First-principles data

* BiSbSeTe$_2$ [Cm]: PET-MAD-S 1.6+D3(BJ) (machine-learned potential) lowest optical phonon at the zone centre (negative if imaginary) 28.92 cm⁻¹
* MgIn2Se4 [Fd-3m]: PBE+D3(BJ) lowest optical phonon at the zone centre (negative if imaginary) 36.88 cm⁻¹, birefringence (extraordinary less ordinary index) 0.000